Computed values

According to r2SCAN+SOC, the (101) facet of tetragonal PdIr4Nb5 (P4/mmm, tetragonal) (film thickness 5.6 Å) (remark: doubtful: it includes the strain energy of another functional's geometry) has a surface energy per unit area of 2.84 J m⁻². At the MACE-MPA-0 (machine-learned potential) level, the (010) surface of Sr2GdO4 (Pbam) (5.0 Å film) shows a surface energy per unit area of 0.84 J m⁻². According to HSE, the (110) facet of tetragonal Al3CoRhIr (P4mm, tetragonal) (film thickness 8.3 Å) (remark: doubtful: it includes the strain energy of another functional's geometry) has a surface energy per unit area of 2.18 J m⁻². According to SevenNet-0 (machine-learned potential), the (10-10) surface of BaTiV2O8 (P-3m1) (14.3 Å film) has a surface energy per unit area of 0.95 J m⁻². According to HSE, the (110) facet of tetragonal AlPtY2 (P4/mmm, tetragonal) (film thickness 5.0 Å) (remark: doubtful: it includes the strain energy of another functional's geometry) has a surface energy per unit area of 1.21 J m⁻². At the MACE-MPA-0 (machine-learned potential) level, the (010) facet of orthorhombic NiSc2As (Amm2, orthorhombic) (film thickness 5.5 Å) shows a surface energy per unit area of 1.40 J m⁻². According to WC, the (010) surface of Mg2TaN3 (C2/m) (4.6 Å film) (remark: doubtful: it includes the strain energy of another functional's geometry) has a surface energy per unit area of 3.58 J m⁻². At the HSE12s level, the (010) facet of orthorhombic AuPtCa2 (Amm2, orthorhombic) (film thickness 3.9 Å) (remark: doubtful: it includes the strain energy of another functional's geometry) shows a surface energy per unit area of 0.80 J m⁻². At the LDA level, the (10-10) facet of hexagonal InRuSc (P-62m, hexagonal) (film thickness 4.4 Å) (remark: doubtful: it includes the strain energy of another functional's geometry) shows a surface energy per unit area of 1.58 J m⁻². According to vdW-DF, the (11-20) facet of rhombohedral Au6SrSi (R-3m, rhombohedral) (film thickness 10.1 Å) (remark: doubtful: it includes the strain energy of another functional's geometry) has a surface energy per unit area of 0.80 J m⁻². According to r2SCAN+rVV10, the (101) facet of tetragonal Ir2FeTi3 (P4/mmm, tetragonal) (film thickness 5.6 Å) has a surface energy per unit area of 2.92 J m⁻². According to HSE, the (100) facet of tetragonal WNb2Si2 (P4/mbm, tetragonal) (film thickness 9.8 Å) (remark: doubtful: it includes the strain energy of another functional's geometry) has a surface energy per unit area of 2.62 J m⁻². According to r²SCAN, the (010) facet of η-Sn4Au (Ccce, orthorhombic) (film thickness 11.7 Å) has a surface energy per unit area of 0.42 J m⁻². At the vdW-DF3-opt1 level, the (010) facet of orthorhombic MoW2Ta (Immm, orthorhombic) (film thickness 8.9 Å) (remark: doubtful: it includes the strain energy of another functional's geometry) shows a surface energy per unit area of 3.33 J m⁻². At the LDA level, the (110) facet of cubic MoVNb2 (Fm-3m, cubic) (film thickness 11.2 Å) (remark: doubtful: it includes the strain energy of another functional's geometry) shows a surface energy per unit area of 2.69 J m⁻². According to GGA-PBEsol, the (110) facet of cubic Zn2HfMg (Fm-3m, cubic) (film thickness 9.1 Å) has a surface energy per unit area of 1.44 J m⁻².